First-principles data

Task: estimate the r2SCAN+rVV10 result for 2H-WTe2.
Answer: bulk modulus B 41 GPa

Task: estimate the r²SCAN result for Cd3SiO5 in P4/nmm.
Answer: bulk modulus B 140 GPa

Q: What does r²SCAN give for Ca3Ni8Pt in R-3m?
A: The bulk modulus B is 123 GPa.

Task: estimate the r²SCAN result for Ba2Ti6O13 in C2/m.
Answer: bulk modulus B 142 GPa

Task: estimate the r²SCAN result for OsSn in P2_13.
Answer: bulk modulus B 188 GPa

Q: What does r²SCAN give for SrMg4Ge3 in P4/mmm?
A: The bulk modulus B is 54 GPa.

Task: estimate the r2SCAN+rVV10 result for Rh2Si in Pnma.
Answer: bulk modulus B 251 GPa

Q: What does r²SCAN give for AlVO4 in Cmcm?
A: The bulk modulus B is 122 GPa.

Q: What does r²SCAN give for Sc3MgO in Pm-3m?
A: The bulk modulus B is 90 GPa.

Q: What does r2SCAN+rVV10 give for Hg3MoO6 in P-1?
A: The bulk modulus B is 53 GPa.

Task: estimate the r²SCAN result for Cd2UO5 in C2/c.
Answer: bulk modulus B 113 GPa

Q: What does r²SCAN give for ordered MgTe0.5Se0.5 in P-4m2?
A: The bulk modulus B is 43 GPa.

Q: What does r²SCAN give for Sr2InAl3 in Cm?
A: The bulk modulus B is 46 GPa.

Task: estimate the r2SCAN+rVV10 result for chalcopyrite BeGeP2.
Answer: bulk modulus B 93 GPa

Q: What does r²SCAN give for WC-type HfN?
A: The bulk modulus B is 252 GPa.
When HfN (rock salt, Fm-3m) is measured, the bulk modulus is 306 GPa (from single-crystal elastic constants).

Q: What does r2SCAN+rVV10 give for K2Ce2S5 in Cmce?
A: The bulk modulus B is 47 GPa.